Simulation summary

Calculations on In4Sb2Se9 [P2_1/m] with HSE06+D3 yield a calculated energy gap of 1.61 eV.
Calculations on a vanadium dopant on a Cd site in Cd3Te2Se [Cc] with the study of a defect in HSE06 (with r²SCAN+rVV10's lattice and size correction) yield a HSE06 donor charge transition level below the conduction band minimum of 0.76 eV and a distance of the deepest charge transition level from the closer band edge, calculated with HSE06 of 0.70 eV.
Calculations on Fe5CoGa2 [P-4m2] with DFT (r2SCAN) yield a ρ of 8.29 g cm⁻³, an energy relative to competing phases of 55 meV per atom, an atomization energy per atom of 4.32 eV per atom and a density of states at the Fermi level of 0.66 per eV per atom.
With DFT (r2SCAN), we obtain for Hf2TiSi2(221) [P4/mbm] a surface energy per unit area of 2.21 J/m^2.
With band alignment in G0W0 (on r²SCAN's bands), we obtain for the (100) surface of KSn(SO4)F [P-1] a quasiparticle ionisation energy (IE) from G_0W_0 of 7.14 eV and an electron affinity χ of the lowest-energy surface from G_0W_0 of 0.83 eV.
Calculations on Cd15Be8AuO24 [P1] with DFT (r2SCAN) yield a bulk modulus B0 of 127 GPa.
Calculations on Cu6GaO8 [Fm-3m] with DFT (r2SCAN) yield a shear modulus of elasticity of 27 GPa and a tensile modulus of 77 GPa.
Calculations on SrLaPt(101) [Pnma] with r²SCAN+rVV10 yield a surface energy per unit area of 0.76 J/m^2.
With RPBE against the same mixture relaxed again, we obtain for CoGe2 [Cmce] (compare: mixture) a RPBE energy relative to the mixture of competing phases of 9 meV per atom.
With DFT (r2SCAN), we obtain for KBaAsO4 [Pnma] a r2SCAN high-frequency relative permittivity of 2.89.
With DFT (r2SCAN), we obtain for HfTaTe [P4/nmm] a calculated energy gap of 0.00 eV.
With DFT (r2SCAN), we obtain for MoSI(100) [F-43m] an E_vac − E_VBM of 5.20 eV.
With DFT (PBEsol), we obtain for SrRh2B2 [Fddd] a net magnetization of 0.00 Bohr magnetons per atom.
With r²SCAN+U, we obtain for a neutral vacant Cr site (Vac(Cr)) in CrAsO4 [I4_1md] (at the Cr-rich extreme) a defect formation energy of 8.65 eV.
Calculations on KFeP [P4/nmm] with r²SCAN+rVV10 yield a ρ of 3.40 g cm⁻³, an energy relative to competing phases of 8 meV per atom and an atomization energy per atom of 3.56 eV per atom.
With DFT (r2SCAN), we obtain for LiAgMgI4 [I-4] a shear modulus of elasticity of 6 GPa and a tensile modulus of 15 GPa.